First-principles data

tetragonal AuIrHf4 (space group No. 123) by HSE06 → calculated electronic band gap 0.00 eV